Computed values

According to CCSD(T)//ωB97X-D3(BJ), the gas-phase protolysis SiBr4 + CH3C(O)OH → SiBr3OC(CH3)(O) + HBr has an enthalpy of reaction at 298 K of -10.5 kJ/mol.

According to CCSD(T)//ωB97X-D3(BJ), the gas-phase protolysis In(NH2)2Cl + NH3 → In(NH2)3 + HCl has an enthalpy of reaction at 298 K of 108.7 kJ/mol.

According to ωB97M-V//ωB97X-D3(BJ), the gas-phase protolysis SiH(N(CH3)2)3 + HI → SiHI(N(CH3)2)2 + HN(CH3)2 has an enthalpy of reaction at 298 K of -20.0 kJ/mol, a ΔG_rxn (100 °C, 1 bar) of -33.8 kJ/mol, a ΔG_rxn (200 °C, 1 bar) of -37.4 kJ/mol, a ΔG_rxn (300 °C, 1 bar) of -40.9 kJ/mol and a ΔG_rxn (400 °C, 1 bar) of -44.3 kJ/mol.

At the CCSD(T)//ωB97X-D3(BJ) level, the gas-phase ligand-exchange reaction WH2Cl4 + SiH4 → WH3Cl3 + SiH3Cl (remark: not checked against measurements) shows an enthalpy of reaction at 298 K of -45.6 kJ/mol.